Computed values

Formula	Symmetry	System	Functional	Remark	Result
Ca3GeO5	P-43m	-	HSE06	-	calculated minimum direct band gap 4.161 eV; hole eff. mass (directional harmonic avg.) 2.089 m0
orthorhombic AlAs4BIn2	Amm2, No. 38	cell parameters taken from In2AlBP4	r²SCAN	doubtful: the gap is so narrow that the bands may be crossed or inverted	calculated minimum direct band gap 0.107 eV
rhombohedral AuIrS2	R-3m, No. 166	-1% [0001] uniaxial strain	RS-DDH	-	calculated minimum direct band gap 2.202 eV
orthorhombic BiIn2S6Sb	Pmn2_1, No. 31	biaxially strained by +1.5% in the (100) plane, cell otherwise fixed	GW (G0W0 from HSE06)	-	calculated minimum direct band gap 2.784 eV